| Formula | Space group | Theory | CIELAB lightness L* | CIELAB red-green coordinate a* | CIE b* | Metric chroma C*_ab |
|---|---|---|---|---|---|---|
| ScNiIrSn | #216 | r2SCAN | 70 | 2 | -4 | 4 |
| MoGa₅ | #182 | r2SCAN | 80 | 0.00 | -2 | 2 |
| La₂SnSe | #63 | r2SCAN+rVV10 | 67 | 2 | 0.00 | 2 |
| Ca₂TiRh₅Si₂ | #127 | r2SCAN | 74 | 1 | 2 | 2 |
| Mg₆Ir₃Zn | #12 | r2SCAN | 76 | 0.00 | 2 | 2 |
| MgSb | #62 | r2SCAN+rVV10 | 71 | 4 | 6 | 7 |
| LaCo₂Al₉ | #141 | r2SCAN | 81 | 0.00 | 4 | 4 |
| AsTe₂ | #62 | r2SCAN+rVV10 | 76 | 2 | -3 | 3 |
| Ti5Sn2As2 | Cmce | r2SCAN | 73 | 0.00 | 1 | 1 |
| LaCuAu₁₁ | #12 | r2SCAN | 82 | 2 | 10 | 10 |
| AuSb₃ | #166 | r2SCAN+rVV10 | 95 | 0.00 | 0.00 | 0.00 |
| Ba₄PdPtCl₂ | #10 | r2SCAN+rVV10 | 54 | 4 | -1 | 4 |
| Cu₂PdIn | #216 | r2SCAN | 84 | 2 | 20 | 20 |
| SrRh2Si | P63/mmc | r2SCAN | 81 | -2 | 8 | 9 |
| La₂Ru₂Ga₂C | #12 | r2SCAN | 74 | 0.00 | -1 | 1 |
| Au3Zn2Al2 | C2/m | r2SCAN | 84 | 1 | 0.00 | 1 |
| Sr₂Pt₄ZnIn₃ | #115 | r2SCAN | 83 | 1 | 13 | 13 |
| Mg₃Pd₂Zn₄ | #12 | r2SCAN | 87 | -1 | 7 | 7 |
| Fr₂AgBr₄ | #139 | r2SCAN+rVV10 | 34 | -3 | -10 | 11 |
| VFeRuAl | #216 | r2SCAN | 86 | -2 | -1 | 2 |
| IrGeAs | #14 | r2SCAN | 72 | 0.00 | -2 | 2 |
| La₂ZnAs₄ | #119 | r2SCAN | 66 | 3 | -4 | 5 |
| LaScIn₂ | #225 | r2SCAN | 80 | 4 | -4 | 5 |
| Sr₃BO₅ | #140 | r2SCAN | 22 | 0.00 | -8 | 8 |